- monoclinic LiMgCl2Br(001) surface [P21/m, #11], 9.0-Å-thick slab: AM05 electron affinity 2.73 eV
- CsSbF4 [C2], (100) surface, 15.1 Å film: HSE03 electron affinity 1.98 eV
- Al2Se3, (110) film, about 7 Å thick: LDA electron affinity 4.14 eV
- Ag2WSe4, two-dimensional structure: rev-vdW-DF2 electron affinity 4.13 eV
- orthorhombic BaCaZnP2(100) surface [Cmc21, #36], 4.2-Å-thick slab: PBEsol electron affinity 1.54 eV
- rhombohedral In2Al3P3Sb2(11-20) surface [R3m, #160], 6.2-Å-thick slab: r2SCAN electron affinity 4.75 eV
- tetragonal NpOS(100) surface [P4/nmm, #129], 9.4-Å-thick slab: r2SCAN electron affinity 4.95 eV
- rhombohedral La2CoCuO6(11-20) surface [R-3, #148], 10.9-Å-thick slab: r2SCAN (remark: doubtful) electron affinity 5.26 eV
- tetragonal Rb2VF2Br4(101) surface [I4/mmm, #139], 11.6-Å-thick slab: HSE03 electron affinity 4.77 eV
- wurtzite-stannite Ag2ZnGeS4(110) surface, 10.2-Å-thick slab: PBEsol electron affinity 4.14 eV
- CaZnP [C2/m], (001) surface, 12.5 Å film: HSEsol electron affinity 1.91 eV
- In5NP3As [Cm], (010) surface, 6.1 Å film: HISS electron affinity 4.12 eV
- MgHg3SeTe3 [R3m], (11-20) surface, 6.8 Å film: r2SCAN+D4 electron affinity 4.08 eV
- rhombohedral ScInSe2(11-20) surface [R-3m, #166], 9.6-Å-thick slab: PBEsol electron affinity 3.74 eV
- orthorhombic barium vanadium sulfide(110) surface, 23.0-Å-thick slab: HISS (remark: doubtful) electron affinity 4.07 eV
- Y2OBr2 [C2/m], sheet, 2 layers: HISS+SOC (remark: doubtful: this k-mesh is coarse for a metal) electron affinity 4.03 eV
- calcium zirconate, film with its surfaces parallel to the (010) planes, roughly 10 angstroms thick, using the ordered phase's crystallographic axes, outermost calcium atoms replaced by strontium: LDA electron affinity 1.39 eV
- trigonal Mg2Al2S2Se3 [P-3m1, #164], two-dimensional structure, 2-layer slab: HSE06+D3 electron affinity 2.87 eV
- tetragonal Ca3SnSe4(110) surface [P4/mmm, #123], 5.9-Å-thick slab: PBEsol electron affinity 2.55 eV
- trigonal AsSeCl [P3m1, #156], two-dimensional structure, 2-layer slab: mTASK (remark: doubtful) electron affinity 3.31 eV
- hexagonal LaAuSn(11-20) surface [P63mc, #186], 4.8-Å-thick slab: HSE06 electron affinity 3.38 eV
- RbK2I3 [P-3m1], (11-20) surface, 12.6 Å film: WC electron affinity 1.47 eV
- orthorhombic LaInOSe2(110) surface [Aem2, #39], 10.6-Å-thick slab: PBEsol electron affinity 3.96 eV
- tetragonal NpOSe(100) surface [P4/nmm, #129], 5.7-Å-thick slab: r2SCAN electron affinity 4.65 eV